Calculated properties

triclinic NbSeO5 [P1], niobium-site bismuth (6-fold site), 1 in 4 by rev-vdW-DF2 (remark: doubtful: it includes the strain energy of another functional's geometry) => substitutional energy 6.60 eV
orthorhombic AlGaTe5 [Cmc21] by rev-vdW-DF2 => average volume per atom 32.2 Å^3/atom
monoclinic ZrTiTe3 [P21/m] by LDA => DOS within ~0.2 eV of E_F 0.631 states/eV per atom
hexagonal Sr2NiCuP2(11-20) surface [P-6m2], 5.9 Å film by r2SCAN => DOS within ~0.2 eV of E_F 0.605 states/eV per atom